r2SCAN run on chlorine at the (101̄3)[12̄10] symmetric tilt grain boundary in hcp ruthenium, 1 solute atom per 0.67 nm² (remark: this method missed its lab check) finished: ΔE_seg for the most stable segregation site, bulk Ru substitutional reference (negative = attractive) = -1.41 eV